Q: What does rev-vdW-DF2 give for Mo self-diffusion along the coincidence interface of Mo(110) with two sheets of graphene (coincidence lattice of 16:22 surface meshes, azimuthal rotation 6.2°, graphene strained by -0.1% and -2.6%) (remark: the same calculation in r2SCAN missed its lab check; an idealized interface)?
A: The formation energy of a Mo vacancy, E_f^vac is 0.71 eV and the molybdenum self-interstitial formation energy is 2.98 eV.